When the gas-phase dissociation Si(OMe)3(O2CH) → Si(OMe)2(O2CH) + OCH3 is calculated with ωB97M-V//ωB97X-D3(BJ) (remark: not checked against measurements), the bond dissociation energy at 0 K is 4.98 eV.
When a C atom (bonded to H, C and S, and to Ni of the surface) of intact adsorbed thiophene on bare Pnma-NiSi(010) (shortest cell edge along b) (adsorbed at an areal density of 0.89/nm²) is calculated with PBEsol ΔSCF on r2SCAN+rVV10 geometries (remark: not checked against measurements; the thin slab distorts; the surface is metastable, as it has a lower form), the core-level C 1s binding-energy shift (relative to C bonded to H, C and S in gaseous thiophene, after adding the adsorbate-free surface's work function) is -1.09 eV.